Li₂HfF₆ (lithium hexafluorohafnate) (space group P3̄1m) / HSE06 / calculated smallest direct gap 10.04 eV
ScBiSe₃ (space group P1̄) / HSE06 / calculated smallest direct gap 2.112 eV
C₂I₄O₂Pt₂ (space group C2/c) / DD-r²SCANH / calculated smallest direct gap 3.226 eV
Cd₄HgSTe₄ (space group Cm) / HSE06 / calculated smallest direct gap 1.093 eV
Ag₃Zn₂F₇ (space group I4/mmm), pressurized to 4 GPa / LMBJ / calculated smallest direct gap 4.306 eV
cadmium tin phosphide chalcopyrite, -1% equibiaxial strain in (100) / HSE06 / calculated smallest direct gap 1.234 eV / hole mass (harmonic mean over directions) 0.188 m_e / energy relative to the unstrained cell 1.599 meV/atom / mean in-plane stress, positive in tension -0.928 GPa [measured: unstrained CdSnP2 (I-42d): band gap = 1.23 eV (77 K, direct, A transition, photoluminescence)]
In4Al3N7 (space group R3m) / CAM-B3LYP+SOC / calculated smallest direct gap 5.436 eV
SrZrSe3 (space group Pnma), +1% uniaxial strain along [001] / HSE12s / calculated smallest direct gap 0.856 eV
PbSnZnS₃ (space group I4mm) / HSE06 / calculated smallest direct gap 1.549 eV
C₂As₂F₁₂N₂Te₄ (space group P2₁/c), pressurized to 0.5 GPa / r²SCAN0 / calculated smallest direct gap 2.964 eV
ScAl₆GaP₈ (space group P3m1) / DD-r²SCANH / calculated smallest direct gap 2.887 eV
InGa₄P₂As₃ (space group Imm2), -1% axial strain in the [010] direction / HSE06 / calculated smallest direct gap 1.474 eV / energy relative to the unstrained cell 0.994 meV/atom / uniaxial stress, positive in tension 2.078 GPa
ordered Cd₀.₁₂₅Zn₀.₈₇₅O (space group P3m1), +2% biaxial strain parallel to (112̄0), zero out-of-plane strain / HSE06 / calculated smallest direct gap 1.706 eV / mean in-plane stress, positive in tension 5.711 GPa
CdGaAsSe (space group R3m), on the lattice of CdGaSbSe / M06-SX / calculated smallest direct gap 0.289 eV
La₂Sb₄O₈BrCl (space group I4/mmm) / r²SCAN / calculated smallest direct gap 1.989 eV
CdZn3Se3Te (space group Imm2) / r²SCAN / calculated smallest direct gap 1.013 eV
Cd₄HgZnTe₆ (space group P3m1), uniaxial [0001] strain of +3%, laterally clamped / HSE06 / calculated smallest direct gap 0.923 eV / energy relative to the unstrained cell 6.466 meV/atom / uniaxial stress, positive in tension 2.119 GPa
In₄BP₅ (space group R3m), in the unit cell of Ga₄BP₅ / HSE06 (remark: doubtful) / calculated smallest direct gap 0.527 eV
CdN₃ (space group P2₁/c) / PBEsol+D3(BJ) / calculated smallest direct gap 1.631 eV
K₂UO₄ (potassium uranate) (space group I4/mmm) / mTASK / calculated smallest direct gap 2.544 eV
hydrogen bromide phase III (space group Cmc2₁), +1.2% equibiaxial strain in (001) / rev-vdW-DF2 / calculated smallest direct gap 4.459 eV
anti-K2NiF4-type Ca₄As₂O, +0.75% equibiaxial strain in (100) / GGA-PBEsol / calculated smallest direct gap 1.302 eV
B6As5Sb (space group Pm), -3% biaxial strain in the (100) plane / sX-LDA / calculated smallest direct gap 1.271 eV
SrCd₂As₂ (space group P3̄m1), -0.8% axial strain in the [0001] direction / HSE06@PBE / calculated smallest direct gap 0.811 eV
ordered Mg₀.₅Hg₀.₅S (space group Cm), -2% equibiaxial strain in (001) / r²SCANh / calculated smallest direct gap 2.061 eV
InAlO₃ (space group R3c), -2% equibiaxial strain in (101̄0) / QSGW / calculated smallest direct gap 5.507 eV
K2CdTiO4 (space group I-4) / DD-r²SCANH / calculated smallest direct gap 6.580 eV
In8Al2P8BiSb (space group Pm) / HSE12s / calculated smallest direct gap 0.566 eV
BaSr2ZnTe4 (space group P2/m) / B1WC / calculated smallest direct gap 1.252 eV
SrLaAgSe₃ (space group C2/m), +1.5% biaxial strain parallel to (010), zero out-of-plane strain / HSE06 / calculated smallest direct gap 1.816 eV / energy relative to the unstrained cell 3.963 meV/atom / mean in-plane stress, positive in tension 1.455 GPa
InScB₂N₄ (space group P3m1) / HSE06 / calculated smallest direct gap 2.395 eV / median energy of the optical transitions 8.363 eV
Mg2ZrPbO6 (space group R3), +3% biaxial strain in the (0001) plane / WC / calculated smallest direct gap 2.282 eV